{"formula": "RbYbO2", "sg": "R-3m, rhombohedral", "xc": "DFT (r2SCAN)", "magnetization M [μB per atom]": 0.25}
{"formula": "Hf2ZrNiPd3As4", "sg": "Pm, monoclinic", "xc": "HSE06 + SOC", "Seebeck coefficient S of the undoped material in its most conductive direction at 300 K [uV/K]": -9, "Seebeck coefficient S of the undoped material in its most conductive direction at 600 K [uV/K]": 6, "Seebeck coefficient S of the undoped material in its most conductive direction at 900 K [uV/K]": 19, "S (undoped, second-best conducting axis, 300 K) [uV/K]": -14, "S (undoped, second-best conducting axis, 600 K) [uV/K]": -17, "S (undoped, second-best conducting axis, 900 K) [uV/K]": -21}